Simulation summary

Crystal & Case & Method & Remark & Result \\
\hline
O vacancy close to the Al0.25Ga0.75N(0001)/Al2O3 interface & 4.7 Å inside the a-Al2O3 layer, measured from interface 2 with the N-face (000-1) of Al0.25Ga0.75N, site bonded to 3 Al atoms & HISS & one site in one model; a lower structure may be missing; the same calculation in HSE06 missed its lab check & transition level above valence band of Al0.25Ga0.75N (+2/+1) 3.34 eV \\
N vacancy near the Si3N4/Al0.25Ga0.75N interface, polar faces of Al0.25Ga0.75N & in Al0.25Ga0.75N, 0.8 Å from interface 2 (Al0.25Ga0.75N (000-1), N face, against Si3N4), 3 Ga + 1 Si neighbours & TASK & one site in one model; a metastable level in HSE06; the same calculation in HSE06 missed its lab check & transition level above valence band of Al0.25Ga0.75N (+3/+2) 0.56 eV \\